Computed values

According to DFT (PBEsol), Co2Ta (No. 227) ((111) biaxial strain, ε = -1%) (remark: doubtful) has an out-of-plane strain normal to (111) of 0.730 %.

According to DFT (PBE), Mn3CuZn4 (Im-3m) (-3% biaxial strain in the (111) plane) (remark: doubtful) has an out-of-plane strain normal to (111) of 0.985 %.

According to DFT (PBE), CuO8Rh4Zn (No. 216) ((111) biaxial strain, ε = -3.6%) (remark: doubtful) has an out-of-plane strain normal to (111) of 4.118 %.